TaVC (space group P3m1) by PET-OMat-S (machine-learned potential) → bulk modulus 221 GPa
AlBAs₂ (space group R3m), (0001) biaxial strain, ε = -2.25% by PBEsol → bulk modulus 101 GPa
LiIrGa2 (space group Fm-3m), at 6 GPa by PBEsol → bulk modulus 169 GPa
PdCa (space group Pm3̄m), at the lattice parameters of CaCd by r2SCAN → bulk modulus 16 GPa
Zr (space group Fm-3m) by EAM (force field) → bulk modulus 91 GPa; vs lab value: Zr (P63/mmc): bulk modulus 89.2 GPa
NbTaP₂ (space group Pc) by PET-OMAD-S (machine-learned potential) → bulk modulus 189 GPa
ZrAlC₂ (space group R3̄m) by SevenNet-0 (machine-learned potential) → bulk modulus 188 GPa
tetragonal TiPbO₃ by PBEsol → bulk modulus 74 GPa; vs lab value: bulk modulus 88 GPa (tetragonal perovskite, single crystal, Brillouin light scattering)
B1 NaF by PBEsol → bulk modulus 50 GPa; vs lab value: bulk modulus 46.5 GPa (ultrasonic)
L12 Ir₃Ti (space group Pm3̄m) by PET-OMAD-S (machine-learned potential) → bulk modulus 295 GPa
VTaN (space group P4/nmm) by PET-OMAD-S (machine-learned potential) → bulk modulus 269 GPa
α-Sn (space group Fd-3m), at 4 GPa by PBEsol → bulk modulus 61 GPa; vs lab value: Sn (α (diamond cubic), Fd-3m) at ambient pressure: bulk modulus 42.6 GPa